Calculated properties

1. the reaction SiCl(CH3)2* → Si(CH3)2* + Cl* on Ru(0001): harmonic transition-state theory on rev-vdW-DF2 (remark: this method missed its lab check on barriers) log10 of the forward rate constant in s⁻¹ (200 °C) 13.0, log10 of the forward rate constant in s⁻¹ (300 °C) 13.0, log10 of the forward rate constant in s⁻¹ (400 °C) 13.0, log10 of the backward rate constant in s⁻¹ (300 °C, per site at unit coverages) 7.2
2. the reaction Mo(Cp)* → Mo* + (Cp)* on Mo(110): harmonic transition-state theory on optB88-vdW//rev-vdW-DF2 (remark: the same calculation in rev-vdW-DF2 missed its lab check on barriers) log10 of the forward rate constant in s⁻¹ (200 °C) 11.4, log10 of the forward rate constant in s⁻¹ (300 °C) 11.7, log10 of the forward rate constant in s⁻¹ (400 °C) 11.8, log10 of the backward rate constant in s⁻¹ (300 °C, per site at unit coverages) 11.1